DFT results

At the r2SCAN level, BiPtK (#62) (nonmagnetic calculation) shows a crystallographic density D_x of 9.30 g/cm3, a cohesive energy of 3.31 eV atom⁻¹ and an electronic density of states at the Fermi level N(E_F) of 0.33 per eV per atom.
According to r²SCAN+rVV10, FeCuSr2O4 (#123) has a crystallographic density D_x of 5.12 g/cm3, a ΔE vs. competing phases of 63 meV atom⁻¹ and a cohesive energy of 5.25 eV atom⁻¹.
According to r2SCAN, Pt3Fe9Mn2Ti10 (#123) has a crystallographic density D_x of 8.67 g/cm3 and a cohesive energy of 5.05 eV atom⁻¹.
At the r2SCAN level, PbCdNa2 (#194) shows a crystallographic density D_x of 5.30 g/cm3, a ΔE vs. competing phases of -36 meV atom⁻¹, a cohesive energy of 1.75 eV atom⁻¹ and an electronic density of states at the Fermi level N(E_F) of 0.06 per eV per atom.
At the r²SCAN+rVV10 level, SnThPo (#129) shows a crystallographic density D_x of 10.01 g/cm3, a cohesive energy of 5.06 eV atom⁻¹ and an electronic density of states at the Fermi level N(E_F) of 0.188 per eV per atom.
At the r²SCAN+U level, Ti3CrO6 (#1) shows a crystallographic density D_x of 4.60 g/cm3.
At the r²SCAN+rVV10 level, ClO2F (chloryl fluoride) (#8) shows a crystallographic density D_x of 2.17 g/cm3 and a cohesive energy of 2.26 eV atom⁻¹.
At the r2SCAN level, Co2FeTi (#225) shows a crystallographic density D_x of 7.46 g/cm3, a ΔE vs. competing phases of 7 meV atom⁻¹, a cohesive energy of 5.01 eV atom⁻¹ and an electronic density of states at the Fermi level N(E_F) of 0.46 per eV per atom.
At the r2SCAN level, rock-salt TiC (Fm-3m) shows a crystallographic density D_x of 4.88 g/cm3 and an electronic density of states at the Fermi level N(E_F) of 0.13 per eV per atom. Experimentally, TiC (Fm-3m) has a density of 4.93 g/cm³ (fcc).
At the r2SCAN level, Mn2SiO6 (#136) shows a crystallographic density D_x of 4.96 g/cm3, a ΔE vs. competing phases of 56 meV atom⁻¹ and a cohesive energy of 5.42 eV atom⁻¹.
At the r2SCAN level, PdBF7 (#156) shows a crystallographic density D_x of 3.59 g/cm3, a ΔE vs. competing phases of 71 meV atom⁻¹ and a cohesive energy of 3.85 eV atom⁻¹.
According to r²SCAN+U, CoBiBa2O6 (#139) has a crystallographic density D_x of 7.50 g/cm3 and a ΔE vs. competing phases of 14 meV atom⁻¹.
According to r²SCAN+rVV10, Bi2Sr2Ra (#62) has a crystallographic density D_x of 6.38 g/cm3, a ΔE vs. competing phases of 18 meV atom⁻¹ and a cohesive energy of 3.21 eV atom⁻¹.
At the r²SCAN+rVV10 level, HfRb4SiS6 (#8) (nonmagnetic calculation) shows a crystallographic density D_x of 3.31 g/cm3 and a cohesive energy of 4.25 eV atom⁻¹.
At the r2SCAN level, CuLi5Se3 (#44) shows a crystallographic density D_x of 3.58 g/cm3, a ΔE vs. competing phases of 23 meV atom⁻¹ and a cohesive energy of 3.35 eV atom⁻¹.
At the r²SCAN+rVV10 level, Ba(OH)F·H2O (Pmc21) shows a crystallographic density D_x of 4.20 g/cm3, a ΔE vs. competing phases of 21 meV atom⁻¹ and a cohesive energy of 4.33 eV atom⁻¹.